According to OFR2, carbon-site boron (site 1 of 2) in ZrTi5C6 in C2/m (site fraction 1/18) has an electronic DOS in a window of about ±0.4 eV centered on the Fermi energy of 0.177 states/eV per atom.

At the DFT (PBEsol) level, neutral xenon at an interstitial site in NiAu2Sb6 in P-31m (supercell of 27 atoms) shows an electronic DOS in a window of about ±0.4 eV centered on the Fermi energy of 0.440 states/eV per atom.

At the DFT-LDA level, Nb substituting for Ti (site 2 of 3) in Ti5Cu3 in P4/mmm (1 in 20) shows an electronic DOS in a window of about ±0.4 eV centered on the Fermi energy of 1.006 states/eV per atom.

At the MS0 level, S substituting for Te (next to 1 Ge and 2 Sb) in a sheet of GeSbTe3 (8.33% S) shows an electronic DOS in a window of about ±0.4 eV centered on the Fermi energy of 0.506 states/eV per atom.

According to r2SCAN+SOC, a neutral carbon-on-nitrogen antisite defect (site 2 of 3) in Zr8C3N4 in C2/m (supercell of 30 atoms) has an electronic DOS in a window of about ±0.4 eV centered on the Fermi energy of 0.240 states/eV per atom.

According to r2SCAN meta-GGA, a neutral vacant fluorine site in SrRhF6 in R-3m (supercell of 24 atoms) (remark: doubtful: the cells may differ in a second way, such as a distortion that only some of them made, so their differences needn't come from the stated change) has an electronic DOS in a window of about ±0.4 eV centered on the Fermi energy of 0.297 states/eV per atom and a spin polarization around the Fermi energy of -68.33 %.

According to HSE06 hybrid DFT, a neutral Al vacancy (site 1 of 2) in TaRu5Al4 in P-1 (30-atom cell) has an electronic DOS in a window of about ±0.4 eV centered on the Fermi energy of 0.521 states/eV per atom.

At the r2SCAN meta-GGA level, sulfur-site selenium (next to 3 Al and 1 Zn) in ZnAl5S8 in F-43m (site fraction 1/32) (remark: doubtful) shows an electronic DOS in a window of about ±0.4 eV centered on the Fermi energy of 0.153 states/eV per atom.

According to DFT (PBEsol), rhombohedral antimony (remark: doubtful: the k-mesh, or the interpolation on it, may be too coarse) has an electronic DOS in a window of about ±0.4 eV centered on the Fermi energy of 0.227 states/eV per atom.

At the r2SCAN meta-GGA level, germanium-site antimony (3-fold site) in Ca3Ag2Ge4 in C2/m (site fraction 1/12) shows an electronic DOS in a window of about ±0.4 eV centered on the Fermi energy of 0.330 states/eV per atom.

At the HSE06 hybrid DFT level, Nb substituting for Ti in TiNi2Cu in Pmmn (1 in 8) shows an electronic DOS in a window of about ±0.4 eV centered on the Fermi energy of 0.355 states/eV per atom.

At the MS1 level, arsenic-site silicon in CaPd2PAs in I4mm (site fraction 1/9) shows an electronic DOS in a window of about ±0.4 eV centered on the Fermi energy of 0.395 states/eV per atom.